Calculated properties

TiMn4Al (space group F-43m), (111) plane strained biaxially by -4.5% / PBEsol / density of states within about 0.2 eV of the Fermi level: 1.118 states/eV per atom / energy relative to the unstrained cell: 63.40 meV/atom / mean in-plane stress, positive in tension: -19.69 GPa
Mn2Ir3Ge (space group P63/mmc) / PBEsol (remark: not the ground state) / calculated band gap: 0.00 eV
TlRuCrO6 (space group P-31m) / r2SCAN / density of states within about 0.4 eV of the Fermi level: 0.392 states/eV per atom / spin polarisation near the Fermi level: 26.85 % / largest spin moment on one atom: 2.007 μB / energy relative to the P312 order: 10.19 meV/atom
C7H3ClN2O2 (space group P-1), ε_[010] = +1.6%, uniaxial / HSE06+D3 / calculated band gap: 3.83 eV
MgBePbGeAs4 (space group C2) / HSE06 / calculated smallest direct gap: 0.674 eV
C8H5NiS5 (space group P21), at 1.5 GPa / HSE06+D3(BJ) / largest spin moment on one atom: 0.510 μB
Ge2MnTe4 (space group R-3m) / v2-sregTM / density of states within about 0.2 eV of the Fermi level: 0.413 states/eV per atom / spin polarisation near the Fermi level: 65.11 % / largest spin moment on one atom: 3.602 μB
Ba2ScTaO6 (space group P4/mmm), ε_[001] = -0.5%, uniaxial / LDA / energy relative to the unstrained cell: 0.349 meV/atom / uniaxial stress, positive in tension: -1.344 GPa